Simulation summary

InGaZnO4 in a low-density amorphous state at 4.75 g/cm³, In atom (bonded to 5 O; 3.93 Å from the defect) at interstitial H (charge +1; as a hydroxyl; nearest metals In at 2.7 Å, In at 2.8 Å, Zn at 2.9 Å, In at 3.2 Å and In at 3.6 Å) by r2SCAN meta-GGA (remark: not checked against measurements; a learned potential made the glass; includes a lasting rearrangement of the glass; without the cell's charged background, about 0.2 eV higher per unit of positive charge; with the core hole its sign may differ) -> In 1s XPS binding energy shift (initial-state approximation) referenced to the mean of all In sites in the defect-free film -0.28 eV, initial-state In 1s core-level binding energy shift relative to the same atom in the defect-free structure 0.05 eV